Computed values

## molybdenum phosphide (space group P-6m2), self-supporting film (orientation (0001), thickness 3.02 nm), 19-layer slab, Mo-terminated on both sides
r2SCAN meta-GGA results
remark: not checked against measurements
per-atom excess energy E_exc vs. bulk (0 K, extra atoms vs. Mo metal): 0.198 eV/atom
excess energy per unit nominal surface area at 0 K with metallic molybdenum as the reference for surplus atoms: 3.33 J/m²

## scandium trialuminide (space group Pm-3m), freestanding [100]-oriented nanowire, 0.46 nm in diameter,, 4 atoms per unit cell, composition Al3Sc
PBEsol on rescaled r2SCAN geometries results
remark: not checked against measurements
formation energy per atom relative to the parent bulk crystal at 0 K: 1.734 eV/atom
energy relative to bulk, normalised to the nominal surface area (T = 0 K): 1.89 J/m²

## ruthenium metal (space group P63/mmc), freestanding [10-10]-oriented nanowire, 1.15 nm in diameter,, 36 atoms per unit cell
PBEsol on rescaled r2SCAN geometries results
remark: not checked against measurements
formation energy per atom relative to the parent bulk crystal at 0 K: 1.074 eV/atom
energy relative to bulk, normalised to the nominal surface area (T = 0 K): 3.69 J/m²

## nickel monoaluminide (space group Pm-3m), freestanding [100]-oriented nanowire, 1.71 nm in diameter,, 56 atoms per unit cell, composition Al28Ni28
PBEsol on rescaled r2SCAN geometries results
remark: not checked against measurements
formation energy per atom relative to the parent bulk crystal at 0 K: 0.392 eV/atom
energy relative to bulk, normalised to the nominal surface area (T = 0 K): 2.29 J/m²

## molybdenum (space group Im-3m), self-supporting film (orientation (110), thickness 1.78 nm), 8 ML thick
RPBE on rescaled r2SCAN geometries results
remark: not checked against measurements
formation energy per atom relative to the parent bulk crystal at 0 K: 0.295 eV/atom
energy relative to bulk, normalised to the nominal surface area (T = 0 K): 2.65 J/m²

## AlIr (space group Pm-3m), self-supporting film (orientation (100), thickness 1.95 nm), 13-layer slab, Al-terminated on both sides
RPBE on rescaled r2SCAN geometries results
remark: not checked against measurements; the relaxation wasn't fully converged
per-atom excess energy E_exc vs. bulk (0 K, extra atoms vs. Al metal): 0.132 eV/atom
excess energy per unit nominal surface area at 0 K with metallic aluminum as the reference for surplus atoms: 1.49 J/m²

## nickel disilicide (space group Fm-3m), self-supporting film (orientation (110), thickness 0.38 nm), 2 ML thick
RPBE on rescaled r2SCAN geometries results
remark: not checked against measurements
formation energy per atom relative to the parent bulk crystal at 0 K: 0.462 eV/atom
energy relative to bulk, normalised to the nominal surface area (T = 0 K): 1.05 J/m²

## WC (space group P-6m2), free-standing 0.76 nm thick (10-10) film, 6 atomic layers, unlike faces with the top one C-terminated
RPBE on rescaled r2SCAN geometries results
remark: not checked against measurements
formation energy per atom relative to the parent bulk crystal at 0 K: 0.602 eV/atom
energy relative to bulk, normalised to the nominal surface area (T = 0 K): 3.45 J/m²

## zirconium mononitride (space group Fm-3m), self-supporting film (orientation (100), thickness 1.37 nm), 6 ML thick
r2SCAN meta-GGA results
remark: not checked against measurements
formation energy per atom relative to the parent bulk crystal at 0 K: 0.167 eV/atom
energy relative to bulk, normalised to the nominal surface area (T = 0 K): 1.53 J/m²